crystal & space group & case & functional & remark & result & experiment \\
\hline
Sr$_{4}$PBiO & I4mm & - & DFT (LDA) & - & cell volume per atom 28 Å³ per atom & - \\
Ge$_{3}$N$_{4}$ (germanium nitride) & P31c & uniaxially strained by -1.2% along [11$\bar{2}$0] & DFT-r2SCAN & - & lattice parameter a 8.214 Å; cell parameter along the c axis 5.955 Å; ρ$_{calc}$ 5.271 g/cm3; average distance from each atom to its closest neighbor 1.829 Å; shortest Ge–neighbor distance in the first coordination shell 1.821 Å; longest Ge bond length in the first coordination shell 1.848 Å & unstrained Ge3N4 (α, P31c): a = 8.196, c = 5.93 Å, density 5.25 g/cm³ \\
AlTiMg$_{2}$ & F222 & - & MACE-MPA-0 (machine-learned potential) & - & cell volume per atom 19 Å³ per atom & - \\
GaInZrHf & P4mm & - & SevenNet-l3i5 (machine-learned potential) & doubtful: it relaxed to a cell whose proportions differ from the given one's by over 8% & incompressibility 94 GPa & - \\
Sn$_{4}$STe$_{3}$ & R$\bar{3}$m & - & DFT (LDA) & - & incompressibility 53 GPa & - \\
IrZrLiGe & F$\bar{4}$3m & - & DD-PBE0 & - & calculated minimum direct band gap 2.341 eV & - \\
Co$_{4}$MnSc & F$\bar{4}$3m & - & DFT-PBEsol & - & ρ$_{calc}$ 7.493 g/cm3; average distance from each atom to its closest neighbor 2.490 Å; lattice parameter a 6.676 Å; average distance from the Sc site to its 16 nearest neighbors 2.799 Å & - \\
SnGaMn & I4mm & ε$_{biax}$ = +1.5% in the (001) plane, all other strains zero & DFT-HSE06 & - & N(E) within ~0.4 eV of E$_{F}$ 0.399 states/eV per atom; highest spin magnetic moment among all atomic sites 4.495 Bohr magnetons; E(ε) − E(0) 3.477 meV per atom; average in-plane stress (σ$_{xx}$ + σ$_{yy}$)/2 (tensile > 0) 1.630 GPa & - \\
Ge$_{5}$Si$_{3}$ & R3m & uniaxially strained by +1.2% along [11$\bar{2}$0] & DFT-PBEsol & - & E(ε) − E(0) 1.330 meV per atom; axial stress under uniaxial loading (tensile positive) 1.631 GPa & - \\
Zn$_{8}$Se$_{5}$Te$_{3}$ & P3m1 & - & DFT (LDA) & doubtful: the gap is so narrow that the bands may be inverted & directionally averaged hole effective mass (harmonic mean) 0.225 m_e & - \\
Fe$_{6}$Ti$_{3}$TaSc$_{2}$ & I4mm & - & DFT-HSE06 & - & calculated bandgap energy 0.0 eV & - \\
BeMgGe$_{2}$P$_{4}$ & I$\bar{4}$ & same cell size and shape as MgBeSn$_{2}$P$_{4}$ & DFT-PBEsol & without LO-TO splitting & highest-frequency Γ mode without LO–TO splitting 436 cm-1 & - \\